First-principles data

At the r²SCAN+rVV10 level, the (1 0 0) face of RbK₂OsO₄ (rubidium potassium osmium oxide) in #119 (9.5-Å-thick slab) shows a work function of 3.68 eV.
According to PBEsol+D3, the (0 0 1) face of Ag₂S (silver sulfide) in #19 (3.5-Å-thick slab) has an ionization energy of 4.51 eV.
According to PBEsol, the (1 1 0) face of Heusler AlCo₂Nb (4.2-Å-thick slab) has a mean distance to the nearest neighbour of 2.381 Å, a distance between the film's outermost nuclei of 2.230 Å and a shortest distance between two atoms of 2.336 Å.
At the r²SCAN+rVV10 level, a neutral Y vacancy in YFe2O4 in C2/m (28-atom cell) (remark: doubtful: the moment doesn't fit the electron count, so bands are partly filled on this k-mesh) shows a calculated widest gap near the Fermi level of 0.689 eV and a calculated gap between filled and empty levels of 0.000 eV.
At the TPSS level, Nb2Pt2S7Br in Cm (far pair) (remark: doubtful: it includes the strain energy of another functional's geometry) shows an interaction energy of the pair (negative for attraction) of 0.980 eV.
At the MS0 level, Ba₅Bi₂O₂ (barium bismuth oxide) in #12 (remark: doubtful: it includes the strain energy of another functional's geometry) shows a formation energy of -1.76 eV per atom.
According to PET-MAD-S 1.6 (machine-learned potential), Zn substituting for Al in HfRhAl in Pnma (1 in 8) has a substitution energy of 0.70 eV.
At the SOGGA level, Pt₃O₄ (platinum oxide) in #223 shows a volume of 12.3 Å³ per atom.
According to r2SCAN, Zn₄Ni₄Co₄Ti₃Zr in #23 has a density of 8.051 g/cm³, a mean distance to the nearest neighbour of 2.503 Å, a lattice constant a of 5.598 Å, a lattice constant b of 6.358 Å, a lattice constant c of 11.21 Å and a mean distance from Ti to its 12 nearest neighbours of 2.613 Å.
At the r2SCAN level, the (101) surface of Mg4In5Ga in P4/mmm (12.8 Å film) (remark: doubtful: the cells may differ in a second way, such as a distortion that only some of them made, so their differences needn't come from the stated change) shows a work function of 3.76 eV.
At the r2SCAN level, the (100) surface of MgZn4Se5 in I-4 (4.5 Å film) shows a surface energy of 0.62 J/m².
At the r2SCAN level, MgZr6N in P-1 shows a lattice constant a of 5.280 Å, a lattice constant b of 5.853 Å and a lattice constant c of 5.938 Å.
According to HSE06, AlCs₂H₃F₂ in #38 has a shear modulus (Hill average) of 13.36 GPa, a Young's modulus (Hill average) of 33.69 GPa, an energy of mixing from Cs2AlF5 and Cs2AlH5 in the P4/mmm structure of 20.80 meV/atom, a Poisson's ratio (Hill average) of 0.261, a longitudinal speed of sound in a polycrystal of 3.510 km/s and a transverse speed of sound in a polycrystal of 1.997 km/s.
According to PBEsol, TaMo₂Si₆ (tantalum molybdenum silicide) in #12 has a formation energy of -0.55 eV per atom.
According to r²SCAN+SOC, substitutional Si on the C site in Ta₃CN₂ in #187 (Si doping level: 12.5%) has a density of states within about 0.4 eV of the Fermi level of 0.406 states/eV per atom.
At the HSE12 level, the (0 0 1) face of Rh-Pt-Pd compound RhPtPd₄ in #12 (4.2-Å-thick slab) shows a calculated band gap of 0.00 eV.